First-principles data

rev-vdW-DF2 gives RuCl(CO) adsorbed on the Al/Ru-terminated RuAl(110) surface a shortest Ru–Al bond length between adsorbate and surface of 2.44 Å, a nearest-neighbor distance from adsorbate Ru to surface Ru of 2.68 Å, a shortest C–Ru bond length between adsorbate and surface of 2.02 Å, a shortest C–Al bond length between adsorbate and surface of 2.37 Å, a shortest O–Ru bond length between adsorbate and surface of 2.24 Å and a shortest Cl–Ru bond length between adsorbate and surface of 2.44 Å.